Calculated properties

Formula	Symmetry	System	Theory	Remark	Result
ordered GeSe0.25S0.75	P-1, #2	Br on the Se site (BrSe), atomically ordered alloy, each species in equilibrium with its pure elemental phase	r2SCAN+rVV10 with HSE06 band edges	not checked against measurements	energy of defect formation with the Fermi level at the gap centre 0.43 eV; favored charge state for the Fermi level at the gap center 1 e
amorphous InGaZnO4 surface with OH at an areal density of 6.9 nm⁻²	-	Si atom (in C4H11O3Si; bonded to 3 O, and to O of the surface) of the adsorbed product of the step O-Si(OEt)3* + H2O → O-Si(OH)(OEt)2* + EtOH (earlier: Si(OEt)4 binds at O-H and loses OEt as EtOH), coverage = 0.86/nm2	r2SCAN on r2SCAN+rVV10 geometries	one small patch, and a learned potential made the glass; the surface is metastable, as it has a lower form; the product may have lower forms	ground-state q_Bader(Si) 3.20 e; q_Bader(Si) with the core hole (hole charge included) 3.43 e; Bader electron gain ΔN of the adsorbate in response to core ionization (overestimates the transferred charge) 0.27
monoclinic (P21/c) ZrO2 with La on 3.12% of the cation sites and H on 1.56% of the anion sites	-	stress-free, one quasi-random Zr31LaO63H cell	DFT-LDA	not checked against measurements	shortest lattice parameter of the pseudocubic cell 5.102 Å; middle pseudocubic lattice parameter 5.194 Å; longest pseudocubic axis 5.246 Å
the reaction SiH2Cl2* → SiH2Cl* + Cl* on Co/Si-terminated CoSi(100) precovered with 0.6 iPr-dad per nm²	-	1.56 nm² cell, iPr-dad: 1,4-diisopropyl-1,4-diazabutadiene	RPBE//rev-vdW-DF2	the barrier may be far too high, as the path may not begin at the reactant's lowest pose; the clean surface's value is doubtful; the clean surface's cell may differ in width	TS energy shift, covered minus clean surface, gas-referenced 0.15 eV
amorphous In-Ga-Zn oxide (In:Ga:Zn = 1:3:6)	-	O atom (neighbours Ga at 1.82 Å (which has 4 O), Zn at 1.98 Å (4 O), In at 2.06 Å (4 O)), defect-free, quenched sample 7	LAK ΔSCF on r2SCAN geometries	not checked against measurements; a learned potential made the glass	ΔBE(O 1s) relative to the O mean in the defect-free film 0.25 eV
Al(C2H5)3* dissociating to Al(C2H5)2* + C2H5* on Al/Cu-terminated θ-CuAl2 (101)	-	-	rev-vdW-DF2	this method missed its lab check; it probably has a faster way to split; no saddle, as the path falls straight to the products	maximum energy along the proposed reaction path, relative to the adsorbed reactant 0.06 eV; Ea,app along the proposed path (gas-phase reactant as reference) -1.10 eV
hydroxylated monoclinic HfO2(-111) surface (2.3 terminal OH/nm², 2.3 bridging OH/nm²)	-	Nb atom (bonded to 5 Cl, and to O of the surface) of intact adsorbed NbCl5, coverage = 0.76/nm2	r2SCAN on r2SCAN+rVV10 geometries	a bond of the surface opens	ground-state q_Bader(Nb) 2.51 e
solid Cr(C11H12O)(CO)3 (C11H12O has SMILES C=C(C)C1Cc2ccccc2O1)	-	molecular solid, space group P43212, 8 formula units in the primitive cell	r2SCAN-D4//rev-vdW-DF2	the same calculation in rev-vdW-DF2 missed its lab check on differences between like compounds	ΔE_sub (static, no vibrations) 117.4 kJ mol⁻¹; enthalpy of sublimation at 298 K, estimated as the static sublimation energy minus 2RT 112.5 kJ mol⁻¹; D4 London dispersion contribution to the sublimation energy (no vibrations) 65.4 kJ mol⁻¹
one Ca atom on free-standing monolayer 1T-PtSe2 with one Pt vacancy	-	where it lands from above, in a periodic sheet of 47 atoms	HSE06+rVV10 on r2SCAN+rVV10 geometries	-	highest occupied level relative to vacuum on the atom side -5.77 eV; absolute LUMO level on the vacuum scale, atom side -4.87 eV
rutile SnO2	-	W on the Sn site (WSn), charge +1, spin 1/2, about D2h symmetry, nucleus: O with 3 Sn at 2.06 to 2.08 Å, 3.8 Å from the atom with the most spin, mean of 4 alike	r2SCAN on HSE06 geometries	sensitive to the k-mesh; in a test radical the isotropic part was over 25% off the all-electron value	¹⁷O Fermi contact term -9.28 MHz; ¹⁷O dipolar hyperfine coupling T (A∥ = a_iso + 2T) -1.35 MHz
4H-SiC	-	S–B complex (SC–BC), 4H polytype, charge 0, spin 1/2, on the hexagonal site of C and the quasi-cubic site of C, about C1 symmetry, nucleus: C with 4 Si at 1.88 to 1.89 Å, 3.56 Å from the atom with the most spin	DD-PBE0 on HSE06 geometries	probably depends on the cell's size	A_iso(¹³C) 28.5 MHz; b(¹³C) (where A∥ = a + 2b) 0.15 MHz; spin-up minus spin-down electron count in the atom's Voronoi cell 0.005 electrons
bare W(110) surface	-	ordered monolayer of C6H6O (R-OH → RO* + ½ H2, R = phenyl)	BEEF-vdW on rev-vdW-DF2 geometries	not checked against measurements; a small difference, which magnifies errors; at one density or more, a ring has leant over, and binds through its carbons	ΔE per added molecule (3.54 → 4.04 molecules/nm², ΔE < 0 favorable) -5.1 eV; ΔE per added molecule (4.04 → 4.72 molecules/nm², ΔE < 0 favorable) -0.2 eV
gas-phase ligand exchange Zn(C2H5)2 + Al(N(CH3)2)3 → Zn(N(CH3)2)(C2H5) + Al(N(CH3)2)2(C2H5)	-	-	ωB97X-D3(BJ)	-	d(Zn-C) for the reacting bond of reactant 1 1.96 Å; Mayer's bond order for the reacting zinc-carbon bond in the first-listed reactant 0.97; net charge on the Zn atom in reactant 1 by Hirshfeld partitioning 0.48 e; r(Al-N) for the reacting bond of reactant 2 1.78 Å; Mayer's bond order for the reacting aluminum-nitrogen bond in the second-listed reactant 1.11; Hirshfeld (stockholder) charge of aluminum in the second reactant 0.58 e
gaseous IrH2	-	name: iridium dihydride	binary-encounter-Bethe (BEB) theory on G0W0 levels//ωB97X-D3(BJ)	not checked against measurements	total EI cross section (70 eV) 8.92 Å²; total EI cross section (100 eV) 8.50 Å²; total EI cross section (200 eV) 6.65 Å²; total EI cross section (500 eV) 3.89 Å²; total EI cross section (1000 eV) 2.35 Å²
NbAl3	I4/mmm, #139	Ni diffusion by exchange with a vacancy, at an Al lattice site with a paired Al vacancy, rich limits bounded by the pure elements or by spontaneously forming vacancies, no competing compounds included	r2SCAN meta-GGA	this method missed its lab check; diffusion in real samples may be far faster	Nb-rich activation energy for diffusion via equilibrium vacancies 3.74 eV; Al-rich activation energy for diffusion via equilibrium vacancies 4.38 eV
amorphous In-Ga-Zn oxide (In:Ga:Zn = 2:3:1)	-	H atom (of a hydroxyl; nearest O at 0.997 and 1.75 Å; its O has Ga at 1.91 Å (which has 4 O), In at 2.29 Å (6 O), In at 2.52 Å (4 O)) at interstitial H (charge -1; as a hydroxyl; nearest metals Ga at 2.3 Å, Ga at 2.3 Å, Ga at 2.7 Å, In at 2.8 Å and In at 2.9 Å)	LAK on r2SCAN geometries	such values missed their lab check, which had only other elements; a learned potential made the glass; metals trap two of the electrons, and in HSE06 such forms are almost never as stable as charge +1	C_Q(²H) 0.199 MHz; quadrupolar asymmetry parameter ηQ 0.10